Computed values

lithium tellurite in No. 9, +0.5% biaxial strain in the (100) plane / PBE / computed energy gap 2.7 eV